Simulation summary

Within LAK, LuTl₃ (Pm-3m) (r2SCAN structure) is found to have a ballistic-limit conductance per cross-sectional area, current crossing the (001) plane of 0.692 ×10¹⁵ S/m², a ballistic-limit conductance per cross-sectional area, current crossing the (110) plane of 0.707 ×10¹⁵ S/m² and a ballistic-limit conductance per cross-sectional area, current crossing the (111) plane of 0.691 ×10¹⁵ S/m². An O atom (neighbours Ga at 1.86 Å (which has 4 O), Zn at 1.96 Å (5 O), In at 2.22 Å (6 O), In at 2.30 Å (5 O); 1.55 Å from the defect) at an O vacancy (charge +2; the missing O was bonded to 3 In and 1 Zn; nearest metals In at 1.8 Å, Zn at 2.2 Å, In at 2.4 Å, In at 2.6 Å and Zn at 3.3 Å) in amorphous InGaZnO4 (cooled at 270 K/ps) was studied in r2SCAN ΔSCF (remark: not checked against measurements; a learned potential made the glass; includes a lasting rearrangement of the glass; without the cell's charged background, about 0.2 eV higher per unit of positive charge), where its O 1s BE shift vs. mean O BE of the defect-free film equals 0.84 eV. the reaction MoCp(CO)(NO)* → MoCp(CO)* + NO* on Mo(321) was studied in RPBE//rev-vdW-DF2 (remark: this method puts whole depositions too far uphill), where its ΔrE for separately adsorbed species equals -0.56 eV. Within r2SCAN, a Zn atom (bonded to 5 O; to 4 O without the defect; 2.34 Å from the defect) at an O vacancy holding two H (charge +2; as one H on metal and a hydroxyl; the missing O was bonded to 1 In and 3 Zn; nearest metals Zn at 1.8 Å, In at 2.0 Å, Zn at 2.4 Å, Zn at 2.4 Å and In at 3.6 Å) in amorphous In-Ga-Zn oxide (In:Ga:Zn = 5:1:6) (remark: not checked against measurements; a learned potential made the glass; includes a lasting rearrangement of the glass; without the cell's charged background, about 0.2 eV higher per unit of positive charge; with the core hole its sign may differ) is found to have an initial-state chemical shift of the Zn 1s binding energy from its mean in the defect-free film of -0.11 eV and a defect-induced initial-state shift in the Zn 1s binding energy of the same atom of -0.11 eV. gaseous Zr(nPr)(NMe2)3 was studied in PBE0-D3(BJ), where its dipole moment equals 1.43 D, its E_HOMO equals -5.86 eV, its calculated H-L gap equals 5.56 eV, its zero-point energy (ZPE) equals 881.4 kJ/mol, its standard absolute molar entropy, 298 K equals 623 J/(mol K) and its harmonic vibrational frequency of the most intense IR band equals 2967 cm-1. an O vacancy in an Mo(110)-electrode stack of amorphous SiO₂ holding 1.8 more O per nm² (6.1 Å from the electrode's outer plane at interface 2, in the amorphous SiO2, at a site bonded to 2 Si, 8.9×10¹³ per cm²) was studied in LAK (remark: one site in one model; unstable Bader basins), where its number of electrons the electrode gains from the defect, from Bader analysis equals -0.04. Ru on Nb's site in NbN (P-6m2) (rich limits set by the pure elements or spontaneous vacancies, ignoring other compounds) was studied in optB86b-vdW on r2SCAN geometries (remark: not checked against measurements), where its solution energy of Ru under Nb-rich conditions, relative to bulk Ru equals 3.71 eV and its solution energy of Ru under N-rich conditions, relative to bulk Ru equals 1.04 eV. Within HSE06 ΔSCF on r2SCAN+rVV10 geometries, a C atom (bonded to H and 2 C; one of 4 alike) of intact adsorbed benzotriazole on dried amorphous SiO2, with strained, exposed Si and 1.4 free OH per nm² (coverage 0.69 per nm²) (remark: not checked against measurements; one small patch, and a learned potential made the glass; the surface is metastable, as it has a lower form) is found to have a core-level C 1s binding-energy shift (relative to C bonded to H and 2 C in gaseous benzotriazole, 1.38 and 1.40 Å from its heavy neighbours) of 0.82 eV. Within RPBE//rev-vdW-DF2, the reaction SiHOC(CH3)(CHC(CH3)(O))* → SiOC(CH3)(CHC(CH3)(O))* + H* on Ni/Si-terminated NiSi(010) (axes b < a < c) is found to have an activation energy from the adsorbed reactant of 0.23 eV. Within PBE0-D3(BJ) on r2SCAN+rVV10 geometries, the reaction Si-N + H2 → Si-H + H-N of one molecule with one Si-N bond in a-SiBCN containing 8 at.% H (Si₂₈B₂₄N₅₄C₈H₁₀ cell) (at one 1.74 Å bond picked as typical, with the attacked Si bonded to 4 N, and the leaving N to 1 B and 2 Si at angles of 116° and 121° to the bond) (remark: not checked against measurements; the glass is a bond-switching model; other bonds change too; this glass's gap and easiest reactions may be those of defects) is found to have an insertion energy of the intact molecule from the gas phase to a site beside the bond in the empty glass of 0.27 eV. the gas-phase dissociation ZnMe2(NCMe)⁻ → ZnMe(NCMe)⁻ (as loosely held pieces) + CH3 (NCMe: acetonitrile) was studied in ωB97M-V//ωB97X-D3(BJ) (remark: not checked against measurements; the ion is at best metastable; a dipole-bound anion wouldn't show in this basis), where its dissociation energy (T = 0 K) equals 1.94 eV. the Zn(C₂H₅)(acac) surface species on the (111) facet of Rh (acac: acetylacetonate) was studied in r2SCAN+rVV10//rev-vdW-DF2 (remark: the same calculation in rev-vdW-DF2 missed its lab check on binding energies; the slab's lower magnetic state isn't used), where its free energy of adsorption with harmonic vibrational contributions at 200 °C and 10 Pa equals -1.51 eV, its free energy of adsorption with harmonic vibrational contributions at 300 °C and 10 Pa equals -1.18 eV and its free energy of adsorption with harmonic vibrational contributions at 400 °C and 10 Pa equals -0.86 eV. An In atom (bonded to 5 O; to 6 O without the defect; 2.33 Å from the defect) at an O vacancy (charge 0; the missing O was bonded to 1 In and 2 Ga; nearest metals Ga at 1.5 Å, Ga at 1.6 Å, In at 2.3 Å, In at 3.5 Å and Ga at 3.6 Å) in amorphous In-Ga-O with In:Ga = 1:1 was studied in r2SCAN (remark: not checked against measurements; a learned potential made the glass; includes a lasting rearrangement of the glass; with the core hole its sign may differ), where its initial-state chemical shift of the In 1s binding energy from its mean in the defect-free film equals 0.15 eV and its defect-induced initial-state shift in the In 1s binding energy of the same atom equals 0.47 eV. Within r2SCAN with semicore states, an In atom (bonded to 6 O at 2.08 to 2.34 Å) in amorphous In-Ga-Zn oxide (In:Ga:Zn = 2:1:1) (defect-free, quenched sample 2) (remark: such values missed their lab check, which had only other elements; a learned potential made the glass) is found to have a ¹¹⁵In C_Q of -165 MHz. Within PBEsol + SOC + Landauer transport, the fcc Rh(111) / fcc Ir(111) interface (listed from the bottom up, strained by up to 0.6%, close-packed rows parallel) (remark: the same calculation in r2SCAN missed its lab check; an idealized interface) is found to have an area-specific resistance of 0.0755 fΩ m², a mean probability of electron backscattering into the lower Rh for incidence from that side of 19.4 %, a mean electron reflectance for downward incidence from the upper Ir of 6.50 % and a Landauer G/A of 1.717 ×10¹⁵ S/m². the gas-phase dissociative ionization e⁻ + AlH(NHtBu) → AlH⁺ + NHtBu + 2 e⁻ was studied in B2GP-PLYP-D3(BJ)//ωB97X-D3(BJ) (remark: not checked against measurements), where its Eth (thermochemical, 0 K) equals 10.98 eV. Within r2SCAN-D4/SMD//B3LYP-D4, the aqueous cleavage of the Si-O bond of SiF2-O in the ring SiF2O(SiH2O)3 (a cluster model of SiO2) by HF (3 further explicit waters, etchant at 1 mol/L, associative path) (remark: this method missed its lab check) is found to have a Gibbs free energy of the reactant complex relative to the separated reactants at 25 °C of 16.5 kJ/mol, a free energy of TS1 (Si–F formation with H transfer) relative to the isolated reactants at 25 °C of 19.0 kJ/mol, a G(first intermediate, adduct) − G(separated reactants) at 25 °C of 1.2 kJ/mol, a Gibbs energy at 25 °C of the second transition state, where the silicon–oxygen bond forms, referenced to infinitely separated reactants of 39.8 kJ/mol, a ΔG of the second intermediate vs. separated reactants (adduct, 25 °C) of 28.3 kJ/mol and a relative free energy ΔG of the adduct INT3 at 25 °C with the separated reactants as reference of 27.0 kJ/mol. the NiBr⁺ + NH₂⁻ channel in the electron-impact ion-pair dissociation of gas-phase NiBr(NH₂) was studied in PBE0-D3(BJ)//ωB97X-D3(BJ) (remark: not checked against measurements; a ground state's spin is unsure), where its Eth (thermochemical, 0 K) equals 11.36 eV. Within r2SCAN+rVV10, a shorted capacitor of tetragonal (P4mm) KNbO3 (001) between RuO2-ended SrRuO3(001) electrodes (17 cation planes thick, ending in KO, cubic perovskite SrRuO3 strained to fit the film, abrupt single-domain model, at the interface that the polarization points away from) (remark: not checked against measurements) is found to have a film–electrode spacing, measured from the outermost cations to the first electrode plane of 2.00 Å, a first-layer buckling of the electrode of 0.15 Å, a Bader charge per unit area of the electrode half nearer the interface of 0.58 e/nm², a Bader atomic charge averaged over the film's outermost O atoms of -1.02 e and a height of the film's outermost O atom relative to its last cation plane of 0.02 Å. Within RPBE//rev-vdW-DF2, cyclo[C(CH₂)CHCHCHCH]* + * → cyclo[C(CH)CHCHCHCH]* + H* over Ir(111) (remark: not checked against measurements) is found to have a ΔrE for separately adsorbed species of 0.67 eV. Within r2SCAN+rVV10, NF₃ adsorbed on an isolated graphene sheet (coverage 0.77 per nm², intact) (remark: not checked against measurements) is found to have an E_slab+ads − E_slab − E_ads,free of -0.21 eV. An ordered monolayer of the carboxylic acid C11H5F17O2 (R-COOH → RCOO* + ½ H2, R = 1H,1H,2H,2H-perfluorodecyl) on clean TiN(100) surface was studied in rev-vdW-DF2 (remark: this kind of calculation missed its lab check), where its most stable coverage by energy per molecule (among 2.8, 3.2 and 3.74) equals 3.20 molecules/nm². Within transition-state theory on r2SCAN+rVV10, the reaction Ru(dmbd)(CO)3 → Ru(dmbd)(CO)3* (between the inhibitors; Ru(dmbd)(CO)3 = tricarbonyl(2,3-dimethylbutadiene)ruthenium) at a full inhibitor layer of (dimethylamino)trimethylsilane (bound by SiMe3(NMe2) → SiC5H14N* + ½ H2; 1.9 per nm²) on bare ruthenium(0001) (1.57 nm² cell, gas at 10 Pa) (remark: not checked against measurements; from a constrained structure, not a true saddle; the inhibitors move aside, over an unknown barrier; the top may be a constrained point on the way into the layer; with estimated vibrations) is found to have a log₁₀ of the net reaction rate per surface site (s⁻¹) at 150 °C, side reactions ignored of -12.0, a log₁₀ of the net reaction rate per surface site (s⁻¹) at 250 °C, side reactions ignored of -10.2 and a log₁₀ of the net reaction rate per surface site (s⁻¹) at 350 °C, side reactions ignored of -8.9. Within rev-vdW-DF2, bis(N,N'-diisopropylacetamidinato)iron adsorbed on bare Cu(111) (coverage 0.67 per nm², intact) (remark: partly dissociated, with a bond stretched by over 18%) is found to have a shortest bond from adsorbate Fe to surface Cu of 2.54 Å. Within scalar-relativistic LDA, an isolated pair of neutral Ni and Cu atoms (lowest electronic state found, spin-unrestricted) (remark: unlike r2SCAN's) is found to have a number of excess majority-spin electrons at a distance of 0.9 Å of 1. single Ni atom on a suspended 1T-PtSe₂ monolayer containing a single Pt vacancy (at its deepest site) was studied in r2SCAN+rVV10 (remark: a much deeper state that heals the lattice may be missing; a lower state that displaces an atom of the sheet isn't counted), where its atom height above the monolayer mid-plane equals 0.29 Å, its QTAIM charge of Ni equals 0.48 e, its Hirshfeld-partitioned spin magnetization on Ni equals 0.00 μ_B, its total spin moment of the cell equals 0 μ_B and its shortest Ni–Se interatomic distance equals 2.32 Å. Within ωB97X-D3(BJ), the product complex of the gas-phase abstraction TaBr5 + SiH3 → TaBr4 + SiH3Br (doublet) is found to have an entropy minus the summed entropies of the isolated reactants, all at 1 bar and 298 K of -130.0 J/(mol K), a Hirshfeld charge of the first reactant fragment of -0.16 e and a spin density summed over the first reactant's atoms of 0.99. Shear displacement by [100] across the (011) plane in MoSi₂ (I4/mmm) (between atomic planes 0.98 Å apart, under 2% compressive biaxial strain in the plane) was studied in r2SCAN, where its magnitude of the slip displacement vector equals 3.138 Å. An O atom (bonded to 3 In; 1.91 Å from the defect) at an O vacancy holding two H (charge +2; as one H on metal and a hydroxyl; the missing O was bonded to 3 In; nearest metals In at 1.8 Å, In at 2.2 Å, In at 2.3 Å, In at 3.7 Å and In at 3.7 Å) in amorphous In-Ga-O with In:Ga = 3:1 was studied in HSE06 on r2SCAN geometries (remark: such values missed their lab check; a learned potential made the glass), where its electric quadrupole coupling constant C_Q of the O-17 nucleus equals 5.14 MHz. Within BEEF-vdW on rescaled rev-vdW-DF2 geometries, the Si-terminated IrSi(011) surface with one Si atom at 1.5 Å depth replaced by Sb (axes b < a < c) (remark: the same calculation in rev-vdW-DF2 missed its lab check on pure metals; metastable, as the impurity lies lower away from the site; reference state: a whole plane shifted sideways, so it may depend on the slab's size) is found to have a segregation energy E_seg with respect to the same type of site at a depth of 4.5 Å (negative if this site is favoured) of 0.11 eV. A surface Co atom (bonded to 7 Si, and to Si of the adsorbate; 0.6 Å below the adsorbate-free surface's top heavy atom) beside intact adsorbed Si(OEt)4 on clean CoSi₂(111) with the surface stacking sequence Si/Co/Si (coverage 0.91 per nm²) was studied in r2SCAN ΔSCF on r2SCAN+rVV10 geometries (remark: its lab check passed, but had no case like this; its calibration, in a metal, may not carry over), where its BE(Co 2p3/2) relative to the Fermi edge with single-line experimental calibration equals 778.87 eV. N₂H₄ adsorbed on the clean AlN(10-10) surface (coverage 1.08 per nm², intact) was studied in r2SCAN+rVV10, where its total Bader charge summed over the adsorbate atoms, net of nuclear charge equals -0.12 e and its shift in the local vacuum level above the surface upon adsorption equals -1.38 eV.